1. L1₁-ordered PtCu, P = 3 GPa: TPSS density of states N(E) averaged over approximately EF ± 0.2 eV 0.414 states/eV per atom, average vF 7.614 10⁵ m/s
2. SnGe (space group P6_3mc): DFT (LDA) density of states N(E) averaged over approximately EF ± 0.2 eV 0.024 states/eV per atom
3. TiIrCoIn (space group F-43m): DFT-PBEsol density of states N(E) averaged over approximately EF ± 0.2 eV 0.424 states/eV per atom, average vF 3.258 10⁵ m/s, degree of spin polarisation around EF 75.90 %, polycrystalline shear modulus in the Voigt-Reuss-Hill approximation 63.74 GPa, Young's modulus (Voigt–Reuss–Hill average) 172.9 GPa, second-order elastic constant C11 247.9 GPa
4. AuAg2Sn (space group P3m1): HSEsol+SOC density of states N(E) averaged over approximately EF ± 0.2 eV 0.301 states/eV per atom, average vF 10.25 10⁵ m/s
5. CaPdAuZn (space group R3m), lattice fixed to that of CaPdCuZn: vdW-DF density of states N(E) averaged over approximately EF ± 0.2 eV 0.343 states/eV per atom, average vF 7.942 10⁵ m/s
6. TiCu3 (space group Pmmn), ε = -1.5% along [100], all other strain components zero: DFT-PBEsol density of states N(E) averaged over approximately EF ± 0.2 eV 0.640 states/eV per atom, ΔE vs. the undeformed cell 2.623 meV per atom, uniaxial tensile stress (negative in compression) -4.703 GPa
7. CaAu3SnGe (space group P-6m2): DFT (LDA) density of states N(E) averaged over approximately EF ± 0.2 eV 0.458 states/eV per atom
8. RuPt2 (space group Immm): r2SCAN-L density of states N(E) averaged over approximately EF ± 0.2 eV 1.661 states/eV per atom, average vF 3.233 10⁵ m/s
9. germanium ditelluride (GeTe2) (space group P6_3mc): DFT (LDA) (remark: doubtful) density of states N(E) averaged over approximately EF ± 0.2 eV 0.632 states/eV per atom
10. CuAl5 (space group P-1), lattice fixed to that of AgAl5: DFT-PBEsol density of states N(E) averaged over approximately EF ± 0.2 eV 0.367 states/eV per atom, intraband plasma frequency ωp (isotropic average) 9.058 eV, direction-averaged ρλ 7.372 10⁻¹⁶ Ω m²
11. ZrTaB4 (space group Immm): DFT (r2SCAN) density of states N(E) averaged over approximately EF ± 0.2 eV 0.227 states/eV per atom, intraband plasma frequency ωp (isotropic average) 7.263 eV, direction-averaged ρλ 8.870 10⁻¹⁶ Ω m²
12. MoAu (space group P2_1/m): hybrid DFT (HSE06) (remark: doubtful) density of states N(E) averaged over approximately EF ± 0.2 eV 0.443 states/eV per atom
13. YNi2Ga (space group P6_3/mmc): hybrid DFT (HSE06) density of states N(E) averaged over approximately EF ± 0.2 eV 0.398 states/eV per atom
14. Mg3CdCu2 (space group P4/mmm): optB88-vdW density of states N(E) averaged over approximately EF ± 0.2 eV 0.289 states/eV per atom
15. Sc2HgIn (space group Fm-3m): AM05 density of states N(E) averaged over approximately EF ± 0.2 eV 0.993 states/eV per atom, average vF 2.347 10⁵ m/s
16. Cu2CdVS2Se2 (space group Fmm2), lattice fixed to that of Cu2CdSnS2Se2: DFT-PBEsol density of states N(E) averaged over approximately EF ± 0.2 eV 0.401 states/eV per atom, degree of spin polarisation around EF 99.90 %, maximum local spin moment 1.092 μB
17. Ba2AuO3 (space group Immm): GAM density of states N(E) averaged over approximately EF ± 0.2 eV 0.090 states/eV per atom
18. PtCu5 (space group P-62m): MS2 density of states N(E) averaged over approximately EF ± 0.2 eV 0.365 states/eV per atom
19. ZnAgCu (space group I4mm): SOGGA11 (remark: doubtful: it relaxed to a cell whose proportions differ from the given one's by over 8%) density of states N(E) averaged over approximately EF ± 0.2 eV 0.316 states/eV per atom, average vF 10.67 10⁵ m/s
20. Ba2VSbO6 (space group Fm-3m): DFT (r2SCAN) (remark: doubtful: the run may have ended in a false, metastable or unconverged electronic or spin state) density of states N(E) averaged over approximately EF ± 0.2 eV 0.545 states/eV per atom
21. SiPdGe (space group P-62m): DFT (LDA) density of states N(E) averaged over approximately EF ± 0.2 eV 0.471 states/eV per atom
22. TaNbP2 (space group Pmm2): DFT (r2SCAN) density of states N(E) averaged over approximately EF ± 0.2 eV 0.096 states/eV per atom
23. MgZr4Cu (space group P4/mmm): hybrid DFT (HSE06) density of states N(E) averaged over approximately EF ± 0.2 eV 0.569 states/eV per atom
24. NbTa3CN3 (space group P3m1): AM05 density of states N(E) averaged over approximately EF ± 0.2 eV 0.341 states/eV per atom